a 6-atom Zn cluster on α-cristobalite SiO2(101) with 2.4 OSiMe3 and 2.4 OH per nm², lowest form found, unreacted with the surface by HSE06+D3(BJ)//r²SCAN+rVV10 (remark: the same calculation in r2SCAN+rVV10 missed its lab check; may include a change of the surface itself; an atom lies within the surface) => mean adsorption energy per atom relative to free atoms (positive = exothermic) 0.39 eV, energy to split into supported clusters of 4 and 2 atoms 0.25 eV
Rh cluster of 6 atoms on β-Si3N4(10-10) carrying 4.5 NH2/nm² and 4.5 NH/nm², lowest form found, unreacted with the surface by HSE06+D3(BJ)//r²SCAN+rVV10 (remark: the same calculation in r2SCAN+rVV10 missed its lab check; may include a change of the surface itself; an atom lies within the surface) => mean adsorption energy per atom relative to free atoms (positive = exothermic) 3.05 eV, energy to split into supported clusters of 4 and 2 atoms 2.66 eV